{"formula": "the reaction BHN(CH3)2* → BN(CH3)2* + H* on Mo(110)", "xc": "r²SCAN+rVV10//rev-vdW-DF2", "remark": "not checked against measurements", "surface reaction energy ΔE, each adsorbate in its own cell [eV]": -0.11}
{"formula": "amorphous SiO2 with 4.1 OH per nm²", "case": "reaction O-[C6H15Si]* + Ru(EtCp)2 → O-Ru(EtCp)* + [C6H15Si]EtCp (Ru(EtCp)2 = bis(ethylcyclopentadienyl)ruthenium) at a full inhibitor layer of butyl(dimethylamino)dimethylsilane (bound by SiMe2(nBu)(NMe2) + H* → SiC6H15* + C2H7N; 2.1 per nm²), less one molecule per cell,, 1.45 nm² cell", "xc": "optB88-vdW//r²SCAN+rVV10", "remark": "not checked against measurements; one patch of a glass that a learned potential made; the slab has a lower form", "reaction energy before product desorption, relative to the separated reactants [eV]": 1.89, "reaction energy to the fully separated products, referenced to the separated reactants [eV]": 3.39}